Computed values

When Al replacing Ru at the coincidence heterointerface of RuAl(110) and the Ti-terminated (111) face of TiN (one antisite in an interface area of 1.64 nm², surface-cell ratio 13:21, relative rotation 11.3°, mismatch accommodated in TiN (1.7%, -1.2%)) is calculated with DFT-r2SCAN (remark: not checked against measurements; an idealized interface, with no sites tried inside the TiN; the conductor would break within itself first), the free-surface segregation energy from a substitutional site in bulk RuAl (negative if bound) (antisite atom on the RuAl fracture surface) is -1.12 eV.

When substitutional Si on Ru sites at the RuAl(110)/TaN(0001) interface (WC-type TaN, Ta-terminated) (A = 1.51 nm² per solute, coincidence lattice of 6:10 surface meshes, azimuthal rotation 24.7°, TaN strained by 1.6% and -0.5%) is calculated with DFT-r2SCAN (remark: not checked against measurements; an idealized interface, with no sites tried inside the TaN; a lower, rearranged form isn't counted; the host has moments that may be an artifact; the conductor would break within itself first), the free-surface segregation energy from a substitutional site in bulk RuAl (negative if bound) (solute on the TaN fracture surface) is -0.71 eV.